{"formula": "GaAl2As2Sb", "sg": "Imm2", "xc": "r²SCAN", "longest distance from Al to its first shell of neighbours [Å]": 2.662}
{"formula": "NbAlO4", "sg": "Cmmm", "case": "(100)-plane biaxial strain: -1%", "xc": "HSE06", "longest distance from Al to its first shell of neighbours [Å]": 1.919, "strain normal to the (100) plane [%]": 0.212}
{"formula": "AlIn4Sb3P2", "sg": "Cm", "case": "(001)-plane biaxial strain: +1%", "xc": "r²SCAN", "longest distance from Al to its first shell of neighbours [Å]": 2.692, "strain normal to the (001) plane [%]": -0.973}
{"formula": "ScGa2AlN4", "sg": "Pmm2", "case": "+3% uniaxial strain along [100]", "xc": "r²SCAN", "longest distance from Al to its first shell of neighbours [Å]": 1.944, "mean transverse strain [%]": -0.856}
{"formula": "Ga2AlN3", "sg": "Imm2", "xc": "r²SCAN", "longest distance from Al to its first shell of neighbours [Å]": 1.895}
{"formula": "AlGa6AsSb6", "sg": "Imm2", "xc": "HSE06", "longest distance from Al to its first shell of neighbours [Å]": 2.670}
{"formula": "AlB2PAs2", "sg": "Imm2", "case": "+2.4% uniaxial deformation along [010]", "xc": "r²SCAN", "longest distance from Al to its first shell of neighbours [Å]": 2.455, "mean transverse strain [%]": -0.445}
{"formula": "AlBN2", "sg": "Pc", "case": "+0.5% uniaxial deformation along [001]", "xc": "r2SCAN+rVV10", "longest distance from Al to its first shell of neighbours [Å]": 1.945, "mean transverse strain [%]": -0.119}
{"formula": "Al6Ga3ZrHf2", "sg": "Fmmm", "case": "(001)-plane biaxial strain: -0.8%", "xc": "r²SCAN", "longest distance from Al to its first shell of neighbours [Å]": 2.970, "strain normal to the (001) plane [%]": 0.168}
{"formula": "Al2GaScN4", "sg": "Cmmm", "case": "(100)-plane biaxial strain: +1%", "xc": "r²SCAN", "longest distance from Al to its first shell of neighbours [Å]": 2.128, "strain normal to the (100) plane [%]": -0.419}
{"formula": "RuAl2", "sg": "Fddd", "case": "-0.75% uniaxial strain along [010]", "xc": "HSE06", "longest distance from Al to its first shell of neighbours [Å]": 2.712, "mean transverse strain [%]": 0.125}
{"formula": "Al3InN4", "sg": "Amm2", "case": "-1.6% uniaxial deformation along [100]", "xc": "r²SCAN", "longest distance from Al to its first shell of neighbours [Å]": 1.978, "mean transverse strain [%]": 0.395}